First-principles data

formula	space group	theory	remark	result
Hf<sub>2</sub>TaIr	P4/mmm	rev-vdW-DF2	-	density of states within about 0.4 eV of the Fermi level 0.840 states/eV per atom
Ni<sub>2</sub>CuAl<sub>4</sub>	R-3m	HSE06 hybrid DFT	doubtful: it includes the strain energy of another functional's geometry	formation energy -0.5 eV per atom